Al2O3-covered Al0.25Ga0.75N(0001), N dangling bond (backed by three Al) (charge +1; spin moment 2 μB; 1.3 Å into the Al0.25Ga0.75N from the interface at the N face (000-1) of Al0.25Ga0.75N; nearest its centre are N at 0.0 Å, Al at 1.9 Å and Al at 1.9 Å) in a stack
functional: PBEsol on HSE06 geometries
remark: atoms' shifts narrowly missed their lab check; one small model of the interface; the glass has partly ordered
initial-state N 1s binding-energy shift caused by the defect (one atom 3.2 Å from the defect's centre, the 3rd highest in value of 3 sorts there): 0.20 eV
initial-state N 1s binding-energy shift caused by the defect (mean over 2 atoms 3.2 Å from the defect's centre, the 2nd highest in value of 3 sorts there): 0.30 eV
initial-state N 1s binding-energy shift caused by the defect (one atom 3.2 Å from the defect's centre, the highest in value of 3 sorts there): 1.23 eV
initial-state O 1s binding-energy shift caused by the defect (one atom 3.3 Å from the defect's centre): 0.13 eV
initial-state O 1s binding-energy shift caused by the defect (one atom 3.5 Å from the defect's centre): 0.17 eV
initial-state O 1s binding-energy shift caused by the defect (one atom 3.6 Å from the defect's centre): 0.81 eV

m-phase ZrO2(010) film between TiN(001) contacts with 5.5 added oxygen atoms per square nanometer, Ti vacancy (4.3 Å into the electrode from the electrode's outer plane; nearest its centre are N at 2.2 Å, N at 2.2 Å and N at 2.2 Å) in a stack
functional: PBEsol on r²SCAN geometries
remark: atoms' shifts narrowly missed their lab check; one small model of the interface
initial-state N 1s binding-energy shift caused by the defect (mean over 3 atoms 2.2 Å from the defect's centre, the lower in value of 2 sorts there): -0.55 eV
initial-state N 1s binding-energy shift caused by the defect (mean over 2 atoms 2.2 Å from the defect's centre, the higher in value of 2 sorts there): -0.41 eV
initial-state N 1s binding-energy shift caused by the defect (one atom 2.3 Å from the defect's centre): -0.54 eV
initial-state Ti 2p binding-energy shift caused by the defect (one atom 2.8 Å from the defect's centre): 0.07 eV
initial-state Ti 2p binding-energy shift caused by the defect (mean over 6 atoms 2.9 Å from the defect's centre, the lower in value of 2 sorts there): -0.03 eV
initial-state Ti 2p binding-energy shift caused by the defect (mean over 3 atoms 2.9 Å from the defect's centre, the higher in value of 2 sorts there): 0.03 eV

Si(001)–Si3N4 interface, interstitial H (charge +1; 0.4 Å into the amorphous Si3N4 from the interface; nearest its centre are H at 0.0 Å, N at 1.0 Å and Si at 2.3 Å) in a stack
functional: PBEsol on HSE06 geometries
remark: atoms' shifts narrowly missed their lab check; one small model of the interface; a bond of the stack has broken
initial-state N 1s binding-energy shift caused by the defect (one atom 3.2 Å from the defect's centre): 0.37 eV
initial-state N 1s binding-energy shift caused by the defect (one atom 3.3 Å from the defect's centre): 0.37 eV
initial-state Si 2p binding-energy shift caused by the defect (one atom 3.3 Å from the defect's centre): 0.41 eV
initial-state N 1s binding-energy shift caused by the defect (one atom 3.4 Å from the defect's centre): 1.89 eV
initial-state Si 2p binding-energy shift caused by the defect (one atom 3.5 Å from the defect's centre): 0.25 eV
initial-state N 1s binding-energy shift caused by the defect (one atom 3.5 Å from the defect's centre): 0.36 eV

SiO2 on the polar faces of Al0.25Ga0.75N, N dangling bond (backed by three Ga) with added H (charge +1; spin moment 1 μB; 0.4 Å into the Al0.25Ga0.75N from the interface at the N face (000-1) of Al0.25Ga0.75N; nearest its centre are H at 0.5 Å, N at 0.5 Å and Ga at 2.1 Å) in a stack
functional: PBEsol on HSE06 geometries
remark: atoms' shifts narrowly missed their lab check; one small model of the interface; its carriers may lie in a trap of the stack's own
initial-state N 1s binding-energy shift caused by the defect (one atom 0.5 Å from the defect's centre): 0.58 eV
initial-state Ga 2p binding-energy shift caused by the defect (mean over 2 atoms 2.1 Å from the defect's centre, the lower in value of 2 sorts there): 0.46 eV
initial-state Ga 2p binding-energy shift caused by the defect (one atom 2.1 Å from the defect's centre, the higher in value of 2 sorts there): 0.52 eV
initial-state O 1s binding-energy shift caused by the defect (one atom 2.5 Å from the defect's centre): 0.73 eV
initial-state O 1s binding-energy shift caused by the defect (one atom 2.6 Å from the defect's centre): 1.60 eV
initial-state O 1s binding-energy shift caused by the defect (one atom 2.7 Å from the defect's centre): 1.71 eV